- NaV₂H₇ [Cmcm]: DFT (PBE) net moment 0.00 μB/atom
- Os₂MnSi [Fm-3m]: DFT (PBE) net moment 0.00 μB/atom
- Eu₂ScNbO₆ [C2/m]: r2SCAN meta-GGA net moment 0.00 μB/atom
- CsFeO₂ [Fd-3m]: r2SCAN+rVV10 net moment 0.00 μB/atom
- Zr6Ti7B16 [P-3m1]: r2SCAN meta-GGA net moment 0.00 μB/atom
- Li6Ca3(BO3)4 [P312]: r2SCAN meta-GGA net moment 0.00 μB/atom
- GdMgAg [P-62m]: DFT (PBE) net moment 0.00 μB/atom
- MgNiPtO₄ [Imma]: r2SCAN+U net moment 0.00 μB/atom
- CaCu₂Ga [R-3m]: r2SCAN meta-GGA net moment 0.00 μB/atom
- W₂AlSi₃ [P4mm]: r2SCAN meta-GGA net moment 0.00 μB/atom
- Ni9O8F2 [R-3m]: r2SCAN+U (remark: the magnetic order is undecided) net moment 0.11 μB/atom
- MnInO₃ [Pnma]: r2SCAN+U net moment 0.80 μB/atom
- RbSm(CO₃)₂ [C2/c]: r2SCAN+rVV10 (remark: 4f moments left out) net moment 0.00 μB/atom
- ZrC [P6₃/mmc]: DFT (PBE) net moment 0.00 μB/atom
- Mn₅AlGe₂ [Cmcm]: r2SCAN meta-GGA net moment 1.94 μB/atom
- ZrBi [Cmcm]: DFT (PBE) net moment 0.00 μB/atom
- NaPd2B2 [Fddd]: DFT (PBE) net moment 0.00 μB/atom
- FrLaS₂ [R3m]: r2SCAN+rVV10 net moment 0.00 μB/atom
- Na₂HgSnSe₄ [Pmn2₁]: r2SCAN meta-GGA net moment 0.00 μB/atom
- BiTaO₃Te [P2₁/m]: r2SCAN meta-GGA net moment 0.00 μB/atom
- Hf7O11N2 [P1]: DFT (PBE) net moment 0.00 μB/atom
- Ti₅BiSb₄ [P-3m1]: r2SCAN meta-GGA net moment 0.00 μB/atom
- Nb(BO₃)(TeO₃) [P2₁]: HSE06 hybrid DFT net moment 0.00 μB/atom
- MnTi₂I₆ [P-31m]: r2SCAN+U+rVV10 net moment 0.00 μB/atom
- ordered Cs₀.₅Li₀.₅LuO₂ [R-3m]: HSE06 hybrid DFT net moment 0.00 μB/atom
- cristobalite-like BPO₄: r2SCAN meta-GGA net moment 0.00 μB/atom
- Ti₃O [R-3m]: r2SCAN meta-GGA net moment 0.00 μB/atom
- B2 TiRu: DFT (PBE) net moment 0.00 μB/atom
- CoSbF₆ [R-3]: r2SCAN+U net moment 0.00 μB/atom
- Ti5CuIn3 [P63/mcm]: DFT (PBE) net moment 0.14 μB/atom
- LiTaOsSn [F-43m]: r2SCAN meta-GGA net moment 0.00 μB/atom
- Li2Mn4CdP4 [Pm]: r2SCAN meta-GGA net moment 0.00 μB/atom